{"compound": "Rb3AsSe4", "space_group": "#161", "method": "DFT (PBEsol)", "cell volume per atom [Å3/atom]": 34.0}